Calculated properties

DFT-PBEsol gives trigonal Pt<sub>2</sub>Ni<sub>3</sub>Pb<sub>4</sub> [P3m1] a density of states within about 0.2 eV of the Fermi level of 0.526 states/eV per atom, a shear modulus (Hill average) of 40.83 GPa, a Young's modulus (Hill average) of 109.8 GPa, an elastic constant C11 of 165.9 GPa, an elastic constant C12 of 100.8 GPa and an elastic constant C13 of 77.76 GPa. DFT-r2SCAN predicts that monoclinic Ir<sub>2</sub>Ni<sub>2</sub>Ge<sub>3</sub>Si [Pm] (under biaxial strain of +3% in the (010) plane, other dimensions fixed) has a density of states within about 0.2 eV of the Fermi level of 0.290 states/eV per atom, an energy relative to the unstrained cell of 29.75 meV/atom and a mean in-plane stress, positive in tension of 10.44 GPa. DFT-PBEsol predicts that TiTaNiGa5 [P4/mmm] has a density of states within about 0.2 eV of the Fermi level of 0.724 states/eV per atom, a spin polarisation near the Fermi level of -2.86 %, a shear modulus (Hill average) of 67.42 GPa, a Young's modulus (Hill average) of 173.7 GPa, an elastic constant C11 of 215.9 GPa and an elastic constant C12 of 131.4 GPa. DFT-PBEsol gives Fe2Co4Pd [R3m] (remark: doubtful: the average over energy may be far from the value at the Fermi level itself, and can even change the other way) a density of states within about 0.2 eV of the Fermi level of 1.135 states/eV per atom. GAM predicts that rhombohedral TiV<sub>3</sub>C<sub>3</sub> [R3m] (ε<sub>biax</sub> = +3% in the (0001) plane) has a density of states within about 0.2 eV of the Fermi level of 0.725 states/eV per atom, an energy relative to the unstrained cell of 18.25 meV/atom and a mean in-plane stress, positive in tension of 9.930 GPa. rSCAN predicts that monoclinic Ga<sub>4</sub>NAs<sub>3</sub> [Cm] (at p = 10 GPa) has a density of states within about 0.2 eV of the Fermi level of 0.023 states/eV per atom. DFT-r2SCAN predicts that cubic Au<sub>7</sub>Ag [Fm-3m] has a density of states within about 0.2 eV of the Fermi level of 0.287 states/eV per atom. DFT-r2SCAN predicts that monoclinic TaRh [P2<sub>1</sub>/m] has a density of states within about 0.2 eV of the Fermi level of 0.619 states/eV per atom, a mean Fermi velocity of 4.952 10⁵ m/s, a shear modulus (Hill average) of 81.97 GPa, a Young's modulus (Hill average) of 221.2 GPa, a Poisson's ratio (Hill average) of 0.349 and a longitudinal speed of sound in a polycrystal of 4.870 km/s. DFT-PBEsol predicts that monoclinic Ni<sub>3</sub>Al<sub>5</sub> [C2/m] (under biaxial strain of +3% in the (001) plane, other dimensions fixed) has a density of states within about 0.2 eV of the Fermi level of 0.336 states/eV per atom, an energy relative to the unstrained cell of 16.13 meV/atom and a mean in-plane stress, positive in tension of 6.221 GPa. DFT-r2SCAN gives orthorhombic La<sub>6</sub>SnPb<sub>2</sub> [Amm2] (using the La<sub>6</sub>GePb<sub>2</sub> cell parameters) a density of states within about 0.2 eV of the Fermi level of 0.851 states/eV per atom. r²SCAN+rVV10 gives Ta2W2Co [I4/mmm] (remark: not the ground state) a density of states within about 0.2 eV of the Fermi level of 0.471 states/eV per atom, a spin polarisation near the Fermi level of 45.25 % and a largest spin moment on one atom of 1.677 μB. DFT-r2SCAN predicts that orthorhombic HfTiNi<sub>2</sub>Si<sub>2</sub> [Amm2] has a density of states within about 0.2 eV of the Fermi level of 0.521 states/eV per atom.